First-principles data

Formula & Symmetry & System & Theory & Result & experimental value \\
\hline
rutile SnO2 & - & at a pressure of 8 GPa & GW (G0W0 from PBE) & calculated band gap 2.75 eV & SnO2 (P42/mnm) at ambient pressure: band gap 3.5 eV (approximate) \\
monoclinic Li2AgH3 & C2/m, #12 & - & BLYP & atomic volume 9.4 Å^3/atom & - \\